* Li2Mn2F7 (P-1): r²SCAN+U (remark: the magnetic order is undecided) net spin moment 0.82 Bohr magnetons per atom
* copper iron scandium oxide Cu3FeSc4O9 (P-6m2): r²SCAN+U heat of formation -2.71 eV atom⁻¹
* CuSiO3 (Pnma): r²SCAN net spin moment 0.00 Bohr magnetons per atom
* MnAu4 intermetallic (I4/m): r²SCAN net spin moment 0.87 Bohr magnetons per atom [observed: saturation moment per atom 0.83 μB (Ni4Mo type, 0 K, ordered state)]